Task: estimate the PBE result for SrPt2As2 (space group P4/nmm) (+1.5% uniaxial strain along [100], other dimensions held).
Answer: nearest-neighbor distance averaged over all atoms 2.719 Å, shortest bond length from As to its first coordination sphere 2.540 Å and longest As–X distance (X = first-shell neighbor) 2.631 Å

Task: estimate the PBE result for a sheet of tantalum ditelluride.
Answer: nearest-neighbor distance averaged over all atoms 2.811 Å, thickness between the outermost atoms 3.661 Å, lattice parameter a 3.695 Å and ⟨d⟩ from the Te site to its 3 NNs 2.811 Å

Q: What does PBEsol give for Ag2HgSiO4 (space group Pc) (+1.6% uniaxial deformation along [010], cell otherwise fixed)?
A: The nearest-neighbor distance averaged over all atoms is 1.885 Å, the shortest bond length from Hg to its first coordination sphere is 2.245 Å and the longest Hg–X distance (X = first-shell neighbor) is 2.398 Å.

Q: What does PBE give for CeNi4Cd (space group F-43m) (+1.5% uniaxial deformation along [001], cell otherwise fixed)?
A: The nearest-neighbor distance averaged over all atoms is 2.637 Å, the shortest bond length from Cd to its first coordination sphere is 2.940 Å and the longest Cd–X distance (X = first-shell neighbor) is 3.084 Å.

Task: estimate the PBEsol result for NbBSi2 (space group R3m) (lattice parameters set to NbBGe2 values).
Answer: nearest-neighbor distance averaged over all atoms 2.357 Å and average Si-site bond length (first coordination sphere) 2.865 Å

Q: What does PBEsol give for PdSiC (space group F-43m) (lattice parameters set to NiSiC values)?
A: The nearest-neighbor distance averaged over all atoms is 2.166 Å and the ⟨d⟩ from the Pd site to its 8 NNs is 2.166 Å.

Task: estimate the r2SCAN result for Li3Ru3PdO8 (space group R-3m) (lattice parameters set to Li3Fe3PdO8 values).
Answer: nearest-neighbor distance averaged over all atoms 2.051 Å and ⟨d⟩ from the Ru site to its 6 NNs 2.065 Å

Task: estimate the PBEsol result for ordered Sn0.125Si0.875 (space group R3) (lattice parameters set to GeSi7 values).
Answer: nearest-neighbor distance averaged over all atoms 2.353 Å and ⟨d⟩ from the Sn site to its 4 NNs 2.577 Å

Q: What does PBE give for YSc6InN8 (space group Pmm2) (+1.5% biaxial strain parallel to (001), zero out-of-plane strain)?
A: The nearest-neighbor distance averaged over all atoms is 2.277 Å, the shortest bond length from Sc to its first coordination sphere is 2.237 Å and the longest Sc–X distance (X = first-shell neighbor) is 2.361 Å.

Task: estimate the r2SCAN result for β-TaNO (-3.6% uniaxial deformation along [001], cell otherwise fixed).
Answer: nearest-neighbor distance averaged over all atoms 2.021 Å, shortest bond length from Ta to its first coordination sphere 2.014 Å and longest Ta–X distance (X = first-shell neighbor) 2.143 Å

Q: What does PBEsol give for IrCu3 (space group Cmmm) (lattice parameters set to CoCu3 values)?
A: The nearest-neighbor distance averaged over all atoms is 2.452 Å and the ⟨d⟩ from the Ir site to its 12 NNs is 2.507 Å.

Q: What does r2SCAN give for Zr3N2O3 (space group Cmc2_1) (-2.25% biaxial strain parallel to (001), zero out-of-plane strain)?
A: The nearest-neighbor distance averaged over all atoms is 2.041 Å, the shortest bond length from N to its first coordination sphere is 2.010 Å and the longest N–X distance (X = first-shell neighbor) is 2.214 Å.

Task: estimate the PBEsol result for orthorhombic tridymite (silica) (space group C222_1) (+3% uniaxial deformation along [010], cell otherwise fixed).
Answer: nearest-neighbor distance averaged over all atoms 1.616 Å, shortest bond length from Si to its first coordination sphere 1.613 Å and longest Si–X distance (X = first-shell neighbor) 1.622 Å

Task: estimate the r2SCAN result for NbVO5 (space group Cm) (shear strain of +2.25% between the [010] and [100] directions).
Answer: nearest-neighbor distance averaged over all atoms 1.765 Å, shortest bond length from Nb to its first coordination sphere 1.772 Å and longest Nb–X distance (X = first-shell neighbor) 1.952 Å

Task: estimate the r2SCAN result for Pb2TiZrO6 (space group P4/mmm) (on the lattice of Pb2HfZrO6).
Answer: nearest-neighbor distance averaged over all atoms 2.208 Å and ⟨d⟩ from the Ti site to its 6 NNs 2.025 Å

Task: estimate the PBEsol result for CdZnGa4O8 (space group F-43m) (+2.4% uniaxial strain along [110], other dimensions held).
Answer: nearest-neighbor distance averaged over all atoms 2.013 Å, shortest bond length from Ga to its first coordination sphere 1.991 Å and longest Ga–X distance (X = first-shell neighbor) 2.057 Å